DFT results

Task: estimate the scalar-relativistic r2SCAN result for the isolated neutral P–Cu diatomic system (lowest electronic state found, positive if the Cu end is positive).
Answer: electric dipole moment at an internuclear distance of 1.1 Å 0.30 D, electric dipole moment at an internuclear distance of 1.2 Å 0.78 D, electric dipole moment at an internuclear distance of 1.3 Å 1.20 D, electric dipole moment at an internuclear distance of 1.4 Å 1.58 D, electric dipole moment at an internuclear distance of 1.5 Å 1.90 D and electric dipole moment at an internuclear distance of 1.6 Å 2.15 D

Q: What does HSE06 ΔSCF on r2SCAN+rVV10 geometries give for a Ru atom (in O4Ru; bonded to 4 O) of reacted RuO4 (turned into CH3O4Ru (with CH3 from the slab, on Si)) on amorphous SiO2 with 2.1 OSiMe3 and 2.1 OH per nm² (coverage 0.69 per nm²) (remark: its lab check passed, but had no case like this; one small patch, and a learned potential made the glass; the surface is metastable, as it has a lower form; its calibration, in a metal, may not carry over; other products may be lower; less sure, as electrons probably drifted into a level that the hole pulls down; functionals disagree widely; less sure for a transition metal in a compound)?
A: The Ru 3d5/2 XPS binding energy referred to the vacuum level of the surface before adsorption and calibrated to a single measured peak is 291.35 eV.

Task: estimate the HSE06 ΔSCF on r2SCAN+rVV10 geometries result for an F atom (in C5HF6O2; bonded to C; F-C 1.35 Å; one of 3 alike) of reacted hexafluoroacetylacetone (enol) (split into C5HF6O2 (on Ga and O) and H (on O)) on bare (010) face of beta-Ga<sub>2</sub>O<sub>3</sub> (coverage 0.73 per nm²) (remark: its lab check passed, but had no case like this; the surface is metastable, as it has a lower form; other products may be lower).
Answer: F 1s XPS binding energy referred to the vacuum level of the surface before adsorption and calibrated to a single measured peak 693.32 eV

Task: estimate the HSE06 on r2SCAN+rVV10 geometries result for polar orthorhombic (space group No. 29) Hf<sub>0.5</sub>Zr<sub>0.5</sub>O<sub>2</sub> co-substituted with Y (6.25% of cation sites) and Ti (3.12% of cation sites) plus compensating O-site vacancies (1.56% of O sites) (stress-free, one quasi-random Zr15Hf14Y2TiO63 cell, uniform polarization reversal with oxygen crossing the cation planes, through Pbcm).
Answer: calculated energy band gap (at the transition state) 4.55 eV

Q: What does LAK ΔSCF on r2SCAN geometries give for a random atom in amorphous form of InGaZnO<sub>4</sub> (defect-free) (remark: not checked against measurements; a learned potential made the glass)?
A: The mean In 3d core-level binding-energy shift over 16 sites (relative to the In mean in the defect-free film) is -0.02 eV, the In 3d chemical shift with respect to the average In 3d binding energy in the defect-free film, lowest of 16 sites is -0.39 eV, the In 3d core-level binding energy shift relative to the In average in the defect-free film (maximum over 16 sites) is 0.61 eV, the In 3d XPS BE shift variability between sites (1 SD, n = 16) is 0.31 eV, the ΔE<sub>B</sub>(In 3d) relative to the In average in the defect-free film (mean of the 10 sites coordinated to 5 O) is -0.06 eV and the ΔE<sub>B</sub>(In 3d) relative to the In average in the defect-free film (mean of the 6 sites coordinated to 6 O) is 0.03 eV.

Task: estimate the LAK on r2SCAN geometries result for an In atom (neighbours O at 2.02, 2.07, 2.10 and 2.56 Å; nearest metal Zn at 2.97 Å; 1.99 Å from the defect) with the most spin in its sphere at an O vacancy (charge +1; the missing O was bonded to 3 In and 1 Zn; nearest metals Zn at 1.9 Å, In at 2.0 Å, In at 2.4 Å, In at 2.7 Å and Zn at 3.5 Å) in amorphous phase of In-Ga-Zn-O with 2:1:1 cation stoichiometry (remark: a learned potential made the glass; this form is never the stable one in HSE06).
Answer: spin-up minus spin-down s-electron count in the atomic PAW sphere 0.073 electrons, p-electron spin moment of the atom within its PAW sphere 0.085 electrons and d component of the site-projected spin magnetisation (PAW sphere) 0.004 electrons

Q: What does r2SCAN-D4//ωB97X-D3(BJ) give for dissociative electron attachment to gas-phase TeOF yielding O⁻ and TeF (remark: not checked against measurements)?
A: The thermochemical threshold E<sub>th</sub>(0 K) is 2.66 eV.

Q: What does HSE06 give for Sb<sub>C</sub> in diamond (carbon) (in its lowest form at each charge)?
A: The relaxation volume for q = +1, E<sub>F</sub> at the VBM is 16.6 Å3, the ΔV<sub>rel</sub> (q = +1, E<sub>F</sub> = E<sub>C</sub>) is 17.5 Å3, the change in formation energy per unit tensile biaxial strain in the (001) plane for charge state +1 with the Fermi level at the valence band maximum is -860 meV/% and the formation energy strain slope, uniaxial tension ∥ [110], q = +1, E<sub>F</sub> − E<sub>VBM</sub> = 0 is -426 meV/%.

Task: estimate the r²SCAN result for an H atom (neighbours In at 1.91 Å (which has 5 O), In at 2.16 Å (4 O); nearest O at 2.82 and 2.97 Å) at an O vacancy holding one H (charge +1; as H on metal; the missing O was bonded to 3 In; nearest metals In at 2.1 Å, In at 2.3 Å, In at 2.5 Å, In at 3.1 Å and In at 3.2 Å) in amorphous In-Zn-O with In:Zn = 5:1 (remark: such values missed their lab check, which had only other elements; a learned potential made the glass).
Answer: nuclear quadrupole coupling constant C_Q of ²H 0.048 MHz and quadrupole asymmetry parameter η 0.14

Q: What does HISS give for Hf<sub>Ga</sub> in zinc blende gallium arsenide (F-43m) (net spin 0 μB at charge +1 and 1 μB at charge 0) (remark: such values missed their lab check)?
A: The E<sub>em</sub> for electron capture at q = +1 (vertical, if radiative) is 0.21 eV, the vertical photoionization energy for electron emission from charge state 0 is 0.38 eV, the vertical luminescence energy for valence-band hole capture, initial defect charge 0 is 1.34 eV and the optical ionization energy (vertical) for hole detrapping from charge +1 is 1.51 eV.

Task: estimate the PBEsol result for polar orthorhombic (Pca21) Hf0.5Zr0.5O2 with Sc on 6.25% of the cation sites and compensating vacancies on 1.56% of the O sites ((111) film at -1% biaxial strain, one quasi-random Hf15Zr15Sc2O63 cell, uniform polarization reversal with oxygen crossing the cation planes, through Pbcm) (remark: the same calculation in r2SCAN+rVV10 missed its lab check; real films switch at far lower fields).
Answer: E<sub>c</sub> (intrinsic, max. path slope, forward) 17.0 MV/cm and backward intrinsic coercive field (maximum-slope estimate from the switching path) 16.4 MV/cm

Task: estimate the HISS result for an O vacancy near the Al<sub>2</sub>O<sub>3</sub>/cation-terminated In<sub>0.5</sub>Ga<sub>0.5</sub>As(001) interface (0.0 Å into the amorphous Al2O3 from interface 2, the lower cation-terminated (001) face of In0.5Ga0.5As against Al2O3, at a site bonded to 1 Al + 1 Ga + 1 In) (remark: one site in one model; one charge is only metastable; not converged with the cell's size; a lower structure may be missing; the same calculation in HSE06 missed its lab check).
Answer: +2/0 CTL relative to the In<sub>0.5</sub>Ga<sub>0.5</sub>As VBM 1.20 eV

Q: What does ωB97M-V//ωB97X-D3(BJ) give for the gas-phase dissociative electron attachment e⁻ + AlH(NH2)2 → AlH(NH2)⁻ + NH2 (remark: not checked against measurements)?
A: The thermochemical threshold E<sub>th</sub>(0 K) is 3.67 eV.

Q: What does HSE06 give for V_O with added N near the a-HfO<sub>2</sub>/a-InGa<sub>3</sub>Zn<sub>2</sub>O<sub>8</sub> interface (0.7 Å into the amorphous InGa3Zn2O8 from interface 1) (remark: one site in one model; one charge is only metastable; the glass itself may hold the carrier; includes a wider rearrangement of the stack; this method missed its lab check)?
A: The +1/0 trap level above the valence band edge of amorphous InGa<sub>3</sub>Zn<sub>2</sub>O<sub>8</sub> is 3.09 eV.

Q: What does transition-state theory on rev-vdW-DF2//r2SCAN+rVV10 give for the reaction O-H* + Mo(NMe2)4 → O-Mo(NMe2)3* + HNMe2 (Mo(NMe2)4 = tetrakis(dimethylamido)molybdenum) on native cobalt oxide, modelled as wurtzite CoO(0001) with 5.7 bridging OH/nm² (1.40 nm² cell, gas at 10 Pa) (remark: this method missed its lab check on sticking probabilities; a spin crossing wasn't calculated; an electron probably moves on adsorption; includes a rearrangement of the surface; its electronic state is in doubt; this method nearly closes the oxide's gap)?
A: The log10 of the net turnover frequency in s⁻¹ at 150 °C, neglecting competing reactions is 1.3, the log10 of the net turnover frequency in s⁻¹ at 250 °C, neglecting competing reactions is 3.4, the log10 of the net turnover frequency in s⁻¹ at 350 °C, neglecting competing reactions is 3.8 and the log10 of the net turnover frequency in s⁻¹ at 450 °C, neglecting competing reactions is 2.9.

Q: What does r²SCAN give for the polar Pca2₁ phase of HfO<sub>2</sub> with 12.5 cat.% In and 12.5 cat.% Ta (stress-free, one quasi-random Hf24In4Ta4O64 cell, single domain, axis 1 the long one and 3 along the polarization as counted from fluorite) (remark: not checked against measurements)?
A: The C<sub>44</sub> is 91 GPa, the C<sub>55</sub> is 81 GPa and the C<sub>66</sub> is 124 GPa.